First-principles data

r2SCAN+rVV10 gives a randomly mixed alloy of MgS₀.₆₂₂Se₀.₃₇₈ (F-43m, #216) a heat of formation of -1.6 eV per atom. DD-RSH-CAM gives V_As in SnZn₂SiAs₄ (I-4, #82) an ε(+/0) − Ev of 0.56 eV, an Ec − ε(+/0) of 0.94 eV, an ε(0/-) − Ev of 0.90 eV and an Ec − ε(0/-) of 0.59 eV. DFT (r2SCAN) gives the Mg_In–V_O pair in bixbyite In₂O₃ (Ia-3, #206) a minimum computed energy of the pair at 3.83 Å relative to the pair at its shortest separation (total charge +1) of 0.48 eV, a minimum computed energy of the pair at 4.03 Å relative to the pair at its shortest separation (total charge +1) of 0.50 eV, a minimum computed energy of the pair at 4.28 Å relative to the pair at its shortest separation (total charge +1) of 0.53 eV, a minimum computed energy of the pair at 4.3 Å relative to the pair at its shortest separation (total charge +1) of 0.52 eV, a minimum computed energy of the pair at 4.31 Å relative to the pair at its shortest separation (total charge +1) of 0.48 eV and a minimum computed energy of the pair at 4.34 Å relative to the pair at its shortest separation (total charge +1) of 0.49 eV. DFT (r2SCAN) predicts that the (110) surface of Cr5Ge3 (I4/mcm) (ending in half a plane of Ge over Cr2Ge) has an average surface energy of the two slab faces of 1.12 J/m^2 and an azimuthally averaged mean surface stress (tensile > 0) of 2.5 N/m. DFT (r2SCAN) gives the (0 1 1) facet of NiMoWB₂ (Imm2, #44) (outermost layer a half-occupied layer of Ni, subsurface WB and, on the other side, outermost layer a half-occupied layer of Ni, subsurface MoB) an average surface energy of the two slab faces of 3.57 J/m^2 and an azimuthally averaged mean surface stress (tensile > 0) of 4.1 N/m. r2SCAN+rVV10 with HSE06 band edges predicts that S_F in BaSb₂F₁₂ (P-1, #2) (site 2i at 0.24 0.4 0.55) (remark: further charges may be stable) has an ε(3+/2+) − Ev of 2.09 eV, an Ec − ε(3+/2+) of 5.29 eV, an ε(2+/+) − Ev of 2.13 eV, an Ec − ε(2+/+) of 5.25 eV, an ε(+/0) − Ev of 3.85 eV and an Ec − ε(+/0) of 3.54 eV. DFT (r2SCAN) predicts that a randomly mixed alloy of Sb₀.₅Nb₁.₅O₅ (C2/c, #15) has an average first-neighbour Nb–O interatomic distance of 2.01 Å and an average first-neighbour Sb–O interatomic distance of 1.99 Å. r2SCAN+U gives the (1 1 2) facet of orthorhombic VCrO₄ (Cmcm, #63) (outermost layer a half-occupied layer of O, subsurface a half-occupied layer of O and O, from the bulk band edges) an ionization potential of 8.0 eV. r2SCAN+rVV10 predicts that the (010) surface of SrCaZnSbAs (Cmc21) (ending in Sr over As) has an energy of filled surface states above the top of the valence band of 0.11 eV, an energy separation of unfilled surface states below the conduction-band bottom of 0.38 eV and a mean in-plane tensile surface stress of 0.2 N/m. r2SCAN+rVV10 on a learned potential's paths predicts that migration of the Bi vacancy in rhombohedral Bi₂Te₃ (R-3m, #166) (ion charge: 3, path: the easiest) has an E_mig of 1.30 eV. DFT (r2SCAN) gives Hᵢ migration in rhombohedral YOF (+1 charge state) a migration barrier within the (0 0 1) plane of 0.37 eV and a migration barrier ΔEm in all three dimensions (upper limit) of 1.64 eV. r2SCAN+rVV10 predicts that the (210) surface of K2Te3 (Pnma) (ending in KTe over Te) has a surface energy per unit area of 0.3 J/m^2.